At the MACE-MPA-0 (machine-learned potential) level, SnPbBiSbO4Cl2 (space group Amm2) (1 + 1 superlattice) shows a formation energy per atom of -1.43 eV atom⁻¹.